Simulation summary

DFT (PBEsol) gives La₂Pt₃ZnSn₄ (P4̄m2, tetragonal) (under biaxial strain of +3% in the (001) plane, other dimensions fixed) a DOS near EF (about ±0.2 eV) of 0.445 states/eV per atom and a half-trace of the in-plane stress tensor (compression negative) of 5.633 GPa.
DFT-LDA gives Mo₃Al₂ (P4/mbm, tetragonal) a DOS near EF (about ±0.2 eV) of 0.842 states/eV per atom.
hybrid DFT (HSE06) gives CoAl₂ (I4/mmm, tetragonal) a DOS near EF (about ±0.2 eV) of 0.305 states/eV per atom and a ⟨vF⟩ of 5.009 10⁵ m/s.
DFT (PBEsol) predicts that TiGe₂ (P6₂22, hexagonal) has a DOS near EF (about ±0.2 eV) of 0.459 states/eV per atom.
SOGGA predicts that Zr₄P₃O (Cmmm, orthorhombic) has a DOS near EF (about ±0.2 eV) of 0.506 states/eV per atom.
DFT (r2SCAN) gives Fe₆GaGe (P6̄m2, hexagonal) (-2% biaxial strain parallel to (0001)) a DOS near EF (about ±0.2 eV) of 0.549 states/eV per atom, a spin polarisation of the electronic states near the Fermi level of -26.29 %, a largest on-site spin moment of 2.555 μB, a strain energy per atom of 9.709 meV atom⁻¹ and a half-trace of the in-plane stress tensor (compression negative) of -6.794 GPa.
DFT (PBEsol) predicts that CuInSn (P4mm, tetragonal) (under 2 GPa) has a DOS near EF (about ±0.2 eV) of 0.403 states/eV per atom.
DFT (PBEsol) gives CuCoSn₄ (I422, tetragonal) a DOS near EF (about ±0.2 eV) of 0.593 states/eV per atom.
DFT (PBEsol) predicts that FeRh₄ZnCd₂ (P4/mmm, tetragonal) (remark: not the ground state) has a DOS near EF (about ±0.2 eV) of 0.721 states/eV per atom, a spin polarisation of the electronic states near the Fermi level of 8.65 %, a largest on-site spin moment of 3.202 μB, a MAE (positive for easy axis) of -0.038 meV atom⁻¹, a magnetocrystalline anisotropy energy per unit volume (positive values favor an easy axis) of -0.421 MJ/m³ and an orbital moment m_orb of the most strongly magnetic element of 0.081 μB.
rev-vdW-DF2 predicts that BaMnAs (P4/nmm, tetragonal) has a DOS near EF (about ±0.2 eV) of 0.666 states/eV per atom, a spin polarisation of the electronic states near the Fermi level of -33.97 % and a largest on-site spin moment of 1.931 μB.
DFT (r2SCAN) gives AlSn (P6̄m2, hexagonal) a DOS near EF (about ±0.2 eV) of 0.511 states/eV per atom.
hybrid DFT (HSE06) gives Pb₂Si₂CGe₃ (Cmm2, orthorhombic) (fixed Sn₂Si₂CGe₃ cell) a DOS near EF (about ±0.2 eV) of 0.162 states/eV per atom.
LDA (VWN) predicts that Ti₃Co₂Cu (P4/mmm, tetragonal) (+2.25% [001]/[100] shear strain) has a DOS near EF (about ±0.2 eV) of 1.218 states/eV per atom.
hybrid DFT (HSE06) predicts that La₄AsP₂Se (P2/m, monoclinic) has a DOS near EF (about ±0.2 eV) of 0.233 states/eV per atom, a G_Hill of 46.66 GPa, a Hill-averaged Young's modulus of 116.1 GPa, a Poisson's ratio (Hill) of 0.244, a longitudinal wave velocity of the polycrystalline aggregate of 4.921 km s⁻¹ and an isotropic aggregate VS of 2.863 km s⁻¹.
DFT-LDA gives MoPt₃Si₅ (P3m1, trigonal) a DOS near EF (about ±0.2 eV) of 0.491 states/eV per atom.
LAK predicts that CoNi₃Al₄ (Pmmm, orthorhombic) has a DOS near EF (about ±0.2 eV) of 0.455 states/eV per atom.
DFT-LDA gives BaCu₂P₂ (I4/mmm, tetragonal) a DOS near EF (about ±0.2 eV) of 0.490 states/eV per atom.
MS-PBEl predicts that Nb₅Re₂ (R3̄m, rhombohedral) has a DOS near EF (about ±0.2 eV) of 0.526 states/eV per atom.
v2-sregTM predicts that SrFe₂Se₄ (I4/m, tetragonal) (+0.8% biaxial strain parallel to (001)) has a DOS near EF (about ±0.2 eV) of 0.789 states/eV per atom, a spin polarisation of the electronic states near the Fermi level of 26.78 % and a largest on-site spin moment of 1.854 μB.
DFT (PBEsol) predicts that Zr4RhCo (I422) has a DOS near EF (about ±0.2 eV) of 1.339 states/eV per atom.
revTPSS gives MgScAl₆ (P4/mmm, tetragonal) (-1% biaxial strain parallel to (001)) a DOS near EF (about ±0.2 eV) of 0.379 states/eV per atom, a strain energy per atom of 2.142 meV atom⁻¹ and a half-trace of the in-plane stress tensor (compression negative) of -1.868 GPa.
DFT (PBEsol) gives ScPtCo2 (P4/mmm) (remark: doubtful: it relaxed to a cell whose proportions differ from the given one's by over 8%) a DOS near EF (about ±0.2 eV) of 1.163 states/eV per atom, a ⟨vF⟩ of 2.434 10⁵ m/s, a spin polarisation of the electronic states near the Fermi level of -77.67 %, a G_Hill of 74.36 GPa, a Hill-averaged Young's modulus of 196.2 GPa and an elastic stiffness coefficient c11 of 255.8 GPa.
MS1 predicts that ScMnPd₂ (P4/mmm, tetragonal) has a DOS near EF (about ±0.2 eV) of 0.436 states/eV per atom, a ⟨vF⟩ of 4.256 10⁵ m/s, a spin polarisation of the electronic states near the Fermi level of -76.19 % and a largest on-site spin moment of 3.956 μB.
r²SCAN+SOC gives WAg (Pm-3m) a DOS near EF (about ±0.2 eV) of 1.182 states/eV per atom and a ⟨vF⟩ of 3.590 10⁵ m/s.
WC gives Pd2CdIn5 (Amm2) (at 3 GPa) a DOS near EF (about ±0.2 eV) of 0.316 states/eV per atom.
SCAN+rVV10 gives Mg₄IrPtAl₂ (P6̄m2, hexagonal) (under biaxial strain of +2% in the (0001) plane, other dimensions fixed) a DOS near EF (about ±0.2 eV) of 0.470 states/eV per atom and a half-trace of the in-plane stress tensor (compression negative) of 5.345 GPa.
HSEsol gives In₄Pd₂GaAl (P6̄m2, hexagonal) a DOS near EF (about ±0.2 eV) of 0.322 states/eV per atom.
hybrid DFT (HSE06) gives TiPt₅P (P4/mmm, tetragonal) a DOS near EF (about ±0.2 eV) of 0.326 states/eV per atom.
DFT (PBEsol) predicts that WAl2OF5 (I4mm) (remark: doubtful: the average over energy may be far from the value at the Fermi level itself, and can even change the other way) has a DOS near EF (about ±0.2 eV) of 0.581 states/eV per atom.
DFT (r2SCAN) gives Ni₂MnTaO₆ (R3, rhombohedral) (remark: doubtful) a DOS near EF (about ±0.2 eV) of 0.341 states/eV per atom.
hybrid DFT (HSE06) gives Mn₄FeAl₅ (P4/mmm, tetragonal) a DOS near EF (about ±0.2 eV) of 0.340 states/eV per atom, a spin polarisation of the electronic states near the Fermi level of -32.13 % and a largest on-site spin moment of 3.492 μB.
DFT (PBEsol) predicts that Ti₂NbTe₄ (C2/m, monoclinic) (+2.25% biaxial strain parallel to (001)) has a DOS near EF (about ±0.2 eV) of 0.852 states/eV per atom, a spin polarisation of the electronic states near the Fermi level of 3.66 %, a largest on-site spin moment of 0.367 μB, a strain energy per atom of 8.755 meV atom⁻¹ and a half-trace of the in-plane stress tensor (compression negative) of 2.889 GPa.